When Ti2TaFe intermetallic (space group P4/mmm) is calculated with PBEsol, the Debye temperature ΘD from the average sound velocity is 362.2 K.
We ran r²SCAN on Cd4BeSe4S (space group I-4) and found that its Debye temperature ΘD from the average sound velocity is 224.5 K.
When Be2Si2AsP3 (space group C2) is calculated with HSE06, the Debye temperature ΘD from the average sound velocity is 638.6 K.